Computed values

acac adsorbed on Al-terminated θ-CuAl2(001) precovered with 10.9 Al per nm², 1.83 nm² cell, acac: acetylacetonate by rev-vdW-DF2 (remark: the surface itself rearranges; the layer rearranges into a higher form than its reference, and a lower one may exist) -> shortest bond from adsorbate C to surface Al 2.05 Å, shortest bond from adsorbate O to surface Al 1.86 Å, longest C-C bond length within the adsorbate 1.51 Å, longest C-O bond length within the adsorbate 1.54 Å
cyclo[CH₂CH₂CH₂CHCH] adsorbate on Al-terminated D023-ZrAl₃(110) by rev-vdW-DF2 -> shortest bond from adsorbate C to surface Al 2.00 Å, longest C-C bond length within the adsorbate 1.57 Å